Calculated properties

Within DFT-HSE06, DyCuPb in No. 129 (remark: doubtful: the cells may be in different spin or electronic states, so their differences needn't come from the stated change) is found to have a net magnetization of 1.73 μB per atom. Within DFT-HSE06, La3MnAlS7 in P63 (ferromagnetic configuration) is found to have a computed energy gap of 2.68 eV. α-tetrathiafulvalene (C<sub>6</sub>H<sub>4</sub>S<sub>4</sub>) was studied in r2SCAN+D4 (remark: doubtful), where its m<sub>e</sub>* equals 1.32 m0. Within DFT-HSE06, Cs<sub>2</sub>Rb<sub>2</sub>HgSb<sub>2</sub> in No. 166 (-1% isotropic strain within the (0001) plane) is found to have a relative change in the (0001) interplanar spacing of 0.448 %. Within r2SCAN+rVV10, C<sub>4</sub>H<sub>8</sub>N<sub>10</sub>O<sub>8</sub> in No. 2 (under 3 GPa) is found to have a computed smallest direct gap of 2.882 eV. hexagonal tungsten silicide in No. 180 (-0.8% [1-100] uniaxial strain) was studied in v2-sregTM (remark: doubtful: the gap is so narrow that the bands may be crossed or inverted), where its computed smallest direct gap equals 0.723 eV. Within DFT-HSE06, CaZnSSe in P63mc is found to have a cell volume per atom of 27.2 Å³/atom. LaAgGa2Al in I-4m2 was studied in PBEsol+D3, where its E<sub>form</sub> equals -0.59 eV per atom. Within DFT-PBEsol, MoFe<sub>8</sub> in No. 139 is found to have a net magnetization of 0.77 μB per atom. RhCo<sub>3</sub>Ni<sub>2</sub>Al<sub>6</sub> in No. 139 was studied in PBEsol+SOC, where its net magnetization equals 0.06 μB per atom. Within DFT-r2SCAN, a sheet of Pt2SSe3 is found to have a mean nearest-neighbour distance of 2.455 Å, an out-of-plane distance between the outermost atoms of 2.710 Å, a lattice parameter along the a axis of 3.660 Å, a lattice constant b of 6.339 Å and a mean bond length between the Pt site and its 6 nearest neighbours of 2.482 Å. rammelsbergite (nickel diarsenide) was studied in DFT-r2SCAN, where its density of states within about 0.2 eV of the Fermi energy equals 0.376 states/eV per atom. Ti<sub>3</sub>MoIn<sub>2</sub> in No. 65 was studied in DFT-PBEsol, where its Debye temperature from elastic wave velocities equals 356.9 K. Within DFT-r2SCAN, CaB<sub>2</sub>Te<sub>4</sub> in No. 87 is found to have a m<sub>e</sub>* of 0.48 m0. NaCuC<sub>2</sub> in No. 123 was studied in DFT (LDA), where its m<sub>e</sub>* equals 0.36 m0. Within EAM (force field), Co3Cu8 in C2/m is found to have a cell volume per atom of 11.6 Å³/atom.